Computed values

When an N dangling bond (backed by three Ga) near the interface of Al2O3 on Al0.25Ga0.75N(0001) (1.0 Å into the Al0.25Ga0.75N from interface 2, the N face, (000-1), of Al0.25Ga0.75N against Al2O3, total charge 0, reaction: N• + H2 → N-H + H) is calculated with r²SCAN (remark: one path at one site in one model; the start was held apart, and is no minimum; not checked against measurements), the energy of the initial state relative to the neutral dangling bond alone and H2 in the gas is 0.51 eV.
When a Ga atom (with a share of the trapped electrons; neighbours O at 1.86, 1.90 and 1.99 Å; nearest metal In at 2.55 Å; 1.61 Å from the defect) at an O vacancy (charge 0; the missing O was bonded to 1 In and 2 Ga; nearest metals Ga at 1.6 Å, In at 2.2 Å, Ga at 3.1 Å, Ga at 3.7 Å and In at 3.8 Å) in a-InGaO (In:Ga = 1:1) is calculated with LAK on r2SCAN geometries (remark: such values missed their lab check; a learned potential made the glass), the quadrupole coupling C_Q of ⁷¹Ga is -25.1 MHz and the field-gradient asymmetry η is 0.53.
When the reaction Ru(EtCp)2 → Ru(EtCp)* + EtCp* (Ru(EtCp)2 = bis(ethylcyclopentadienyl)ruthenium) at a full inhibitor layer of aniline (bound by aniline → C6H6N* + ½ H2; 5.4 per nm²), less one molecule per cell, on bare Cu(111) (1.48 nm² cell) is calculated with rev-vdW-DF2//r2SCAN+rVV10 (remark: not checked against measurements; a surface atom is drawn up, over an unknown barrier; the top may be a constrained point on the way into the layer), the transition-state energy (relative to the separated reactants) is 4.93 eV and the shift of the transition-state energy by the inhibitor (inhibited less uninhibited surface, each at its best site) is 4.83 eV.
We ran r2SCAN+rVV10 on lanthanum- and germanium-doped Pca2_1 ZrO2 with the two dopants on 6.25% and 3.12% of the cation sites respectively and 1.56% of the O sites vacant for charge compensation (zero stress, one Zr29La2GeO63 special quasirandom structure (SQS)) and found that its mean Bader charge of La is 2.15 e, its mean Bader charge of Zr is 2.69 e, its mean Bader charge of Ge is 2.47 e and its mean Bader charge of O is -1.34 e.
When adsorbed Br2 on unpassivated Ge(100) with a p(2×2) buckled-dimer reconstruction (molecular adsorption, coverage 0.78 nm⁻²) is calculated with r2SCAN+rVV10 (remark: the gap nearly closes, so it's sensitive to the cell and method; at best metastable, as a reacted form is lower in r2SCAN+rVV10), the net Bader charge on the adsorbate is -0.59 e and the vacuum level shift on adsorption is 1.88 eV.
When the N_O defect in a-In-Ga-Zn-O with a cation ratio of In:Ga:Zn = 3:1:1 (O position, pre-defect bond distances (Å): 1.86 (Ga), 2.06 (Zn), 2.34 (In), 2.48 (In)) is calculated with HISS (remark: a learned potential made the glass; not checked against measurements, and a related check on crystals missed; one site in one model), the reaction energy of filling the O vacancy (negative if favourable) (from ½N2, charge 0 when empty and -1 when filled, Fermi level at the conduction band minimum) is -0.06 eV and the reaction energy of filling the O vacancy (negative if favourable) (from ½N2, charge +2 when empty and -1 when filled, Fermi level at the conduction band minimum) is 1.42 eV.
When the initial uptake of tricarbonyl(cycloheptatriene)molybdenum after the inhibitor butanethiol (100 Pa; a full layer wherever it stays) on bare TiN(100) against amorphous SiO2 terminated by 4.1 OH per nm² (precursor pressure of 10 Pa) is calculated with transition-state theory on optB88-vdW//r2SCAN+rVV10 (no better than guessing on published processes) (remark: r2SCAN+rVV10 missed its lab check on sticking probabilities; first steps on ideal surfaces, not a film's selectivity; one patch of a glass that a learned potential made; the limits are for a further step that takes 1 s or no time; the slab has a lower form; this approach missed its lab check on selectivity; uptake on SiO2 may be too low; uptake on TiN(100) may be too low), the lower limit of log10 of the uptake rate on TiN(100) over that on SiO2 (150 °C) is -65.4, the lower limit of log10 of the uptake rate on TiN(100) over that on SiO2 (250 °C) is -51.4, the lower limit of log10 of the uptake rate on TiN(100) over that on SiO2 (350 °C) is -43.5, the upper limit of log10 of the uptake rate on TiN(100) over that on SiO2 (150 °C) is -61.7, the upper limit of log10 of the uptake rate on TiN(100) over that on SiO2 (250 °C) is -47.8 and the upper limit of log10 of the uptake rate on TiN(100) over that on SiO2 (350 °C) is -38.4.
When the As–vacancy pair (E center) in c-Si (μ_tot(q = 0) = 1 μB, μ_tot(q = -1) = 0 μB) is calculated with DD-r2SCAN (remark: the spin is unsure; a lower electronic state was found; such values missed their lab check), the vertical photoionization energy (electron release from charge -1) is 0.62 eV, the vertical emission energy if radiative (hole capture at charge -1) is 0.53 eV and the vertical photoionization energy (hole release from charge 0) is 1.11 eV.
When the gas-phase ion-pair formation e⁻ + ScI → Sc⁺ + I⁻ + e⁻ is calculated with B2GP-PLYP-D3(BJ)//ωB97X-D3(BJ) (remark: not checked against measurements; a ground state's spin is unsure), the thermochemical threshold energy at 0 K is 6.61 eV.
When the surface reaction CCCHCO_ads → CHCC_ads + CO_ads over Ru(10-11) is calculated with harmonic transition-state theory on optB88-vdW//rev-vdW-DF2 (remark: the same calculation in rev-vdW-DF2 missed its lab check on barriers), the log10 of the forward rate constant in s⁻¹ (200 °C) is 8.4, the log10 of the forward rate constant in s⁻¹ (300 °C) is 9.3, the log10 of the forward rate constant in s⁻¹ (400 °C) is 10.0 and the log10 of the backward rate constant in s⁻¹ (300 °C, per site at unit coverages) is 1.3.
When HfCl4 adsorbed on a full inhibitor layer of acetylacetone (enol) (bound by Hacac + OH* → C5H7O2* + H2O; 3.1 per nm²) on amorphous Ta2O5 with 4.7 OH per nm² (1.27 nm² cell) is calculated with transition-state theory on HSE06-D3(BJ)//r2SCAN+rVV10 (remark: not checked against measurements; one patch of a glass that a learned potential made; the slab has a lower form; with estimated vibrations), the Arrhenius activation energy of molecular desorption (250 °C) is 1.87 eV, the log10 of the rate constant of molecular desorption in s⁻¹ (150 °C) is -4.4, the log10 of the rate constant of molecular desorption in s⁻¹ (250 °C) is -0.1 and the log10 of the rate constant of molecular desorption in s⁻¹ (350 °C) is 2.8.
When the aqueous cleavage of the B-O bond of B(OH)2-OPO(OH)2 (a cluster model of borophosphosilicate glass) by F⁻ (3 extra explicit H2O, [etchant] = 1 M, associative pathway) is calculated with r2SCAN-D4/SMD//B3LYP-D4 (remark: this method missed its lab check), the Gibbs energy of the reactant complex relative to the separated reactants (25 °C) is -41.2 kJ/mol, the Gibbs energy of the first transition state relative to the separated reactants (B-F forms and H transfer, 25 °C) is -10.3 kJ/mol, the Gibbs energy of the intermediate relative to the separated reactants (adduct, 25 °C) is -47.1 kJ/mol, the Gibbs energy of the second transition state relative to the separated reactants (B-O breaks, 25 °C) is -13.4 kJ/mol and the Gibbs energy of the product complex relative to the separated reactants (25 °C) is -49.6 kJ/mol.
When the reaction Mo(CH2CHCH2)Cp(CO)2* → MoCp(CO)2* + CH2CHCH2* on Mo(110) precovered with 1.7 CH2CHCH2 per nm² (periodic surface cell of 1.75 square nanometres) is calculated with rev-vdW-DF2 (remark: this method missed its lab check on clean surfaces' barriers; the clean surface's value is doubtful), the energy of the transition state less that on the clean surface, both relative to the gas is 0.48 eV.
We ran transition-state theory on optB88-vdW//r2SCAN+rVV10 on dichlorobis(cyclopentadienyl)hafnium adsorbed on a-SiO2 with a surface OH coverage of 4.1 per nm² (1.45 nm² periodic slab model) (remark: not checked against measurements; one patch of a glass that a learned potential made; the reference surface relaxed to a lower form; the slab has a lower form) and found that its Arrhenius activation energy of molecular desorption (250 °C) is 1.46 eV, its log10 of the rate constant of molecular desorption in s⁻¹ (150 °C) is 1.0, its log10 of the rate constant of molecular desorption in s⁻¹ (250 °C) is 4.3, its log10 of the rate constant of molecular desorption in s⁻¹ (350 °C) is 6.6 and its log10 of the rate constant of molecular desorption in s⁻¹ (450 °C) is 8.2.
We ran GGA-PBEsol on the band of the symmetric Si-C stretch of CH3 bonded to Si (one mode per cell) at the reacting site after the step O-H* + SiMe3(NMe2) → O-SiMe3* + HNMe2 on hydroxylated (-111) surface of monoclinic HfO2 with 2.3 terminal OH/nm² and 2.3 bridging OH/nm² (slab model with a cell area of 1.3 nm²) (remark: the product may have lower forms) and found that its mean length of the stretching bonds is 1.871 Å.
We ran LAK on H_i in a supercell of a-HfO2 between TiN(001) electrode slabs with an added 5.2 O per nm² (6.1 Å from the outermost electrode plane at interface 1, in a-HfO2, 8.6×10¹³ cm⁻²) (remark: one site in one model; includes a wider rearrangement of the stack; only one void was searched; not checked against measurements) and found that its formation energy at the electrode's Fermi level (against H2 molecules) is -0.20 eV.
When an O atom (of a hydroxyl; neighbours Zn at 2.01 Å (which has 4 O), Zn at 2.10 Å (4 O), Zn at 2.19 Å (4 O); H at 0.988 Å; 0.99 Å from the defect) at interstitial H (charge -1; as a hydroxyl; nearest metals Zn at 2.4 Å, Zn at 2.5 Å, Zn at 2.6 Å, In at 3.1 Å and Ga at 3.3 Å) in low-density non-crystalline InGaZnO4 (mass density 5.24 g/cm³) is calculated with HSE06 on r2SCAN geometries (remark: such values missed their lab check; a learned potential made the glass; metals trap two of the electrons, and in HSE06 such forms are almost never as stable as charge +1; includes a lasting rearrangement of the glass), the quadrupole coupling C_Q of ¹⁷O is -4.77 MHz and the field-gradient asymmetry η is 0.86.
We ran harmonic transition-state theory on RPBE//rev-vdW-DF2 on HCl* + O* → OH* + Cl* on the silicon-terminated (112) surface of tetragonal WSi2 (remark: the surface itself rearranges) and found that its log10 of the backward rate constant in s⁻¹ (300 °C, per site at unit coverages) is -4.4.
When CH3CH(CH2)CH3* dissociation to CH3C(CH2)CH3* + H* on the RhAl(110) surface exposing both Al and Rh is calculated with r2SCAN+rVV10//rev-vdW-DF2 (remark: not checked against measurements), the reaction energy (each species adsorbed separately) is -0.52 eV.
We ran ωB97M-V//r2SCAN+rVV10 on the etch reaction ZnO(s) + 2 Hhfac(g) → Zn(hfac)2(g) + H2O(g) of bulk crystalline ZnO in P63mc (remark: only r2SCAN+rVV10 has a lab check's verdict; a structure isn't fully relaxed) and found that its overall reaction energy per atom removed is 0.06 eV.
When C14 ReBe2 is calculated with RPBE + Boltzmann transport (remark: the same calculation in r2SCAN missed its lab check), the phonon-limited resistivity at 373 K (along a) is 25.3 μΩ cm, the phonon-limited resistivity at 373 K (along c) is 17.4 μΩ cm and the phonon-limited resistivity at 373 K (averaged over directions) is 22.0 μΩ cm.
When an O atom (bonded to 2 In and 2 Ga; 3.66 Å from the defect) at an O vacancy holding one H (charge +1; as H on metal; the missing O was bonded to 2 In, 1 Ga and 1 Zn; nearest metals Ga at 2.0 Å, Zn at 2.2 Å, In at 2.4 Å, In at 2.6 Å and In at 2.8 Å) in non-crystalline In–Ga–Zn oxide with [In]:[Ga]:[Zn] = 4:1:1 is calculated with LAK on r2SCAN geometries (remark: such values missed their lab check; a learned potential made the glass), the quadrupole coupling C_Q of ¹⁷O is 2.55 MHz.
When the reaction H* + H* → H2(g) (recombinative desorption) at the two atoms of one dimer (Si-H and Si-H) on Si(001)-(2×1):H with a single Ga atom directly beneath the reaction site (2.36 nm² simulation cell) is calculated with r2SCAN+rVV10, the H-H distance at the transition state (a bond that the reaction forms) is 1.03 Å, the Si-H distance at the transition state (a bond that the reaction breaks, shorter of two) is 1.63 Å, the Si-H distance at the transition state (a bond that the reaction breaks, longer of two) is 2.04 Å and the lower bound on the transition state's imaginary frequency is 968 cm-1.
We ran r²SCAN on an O atom (neighbours Ga at 1.88 Å (which has 4 O), Ga at 1.89 Å (3 O), Ga at 1.95 Å (5 O); 3.02 Å from the defect) at an O vacancy (charge +1; the missing O was bonded to 2 Ga and 1 Zn; nearest metals Ga at 1.9 Å, Ga at 2.0 Å, Zn at 2.5 Å, Ga at 3.0 Å and Ga at 3.2 Å) in a-GaZnO (Ga:Zn = 5:1) (remark: a learned potential made the glass; this form is never the stable one in HSE06) and found that its net s spin on the atom (in its PAW sphere) is 0.007 electrons and its net p spin on the atom (in its PAW sphere) is 0.040 electrons.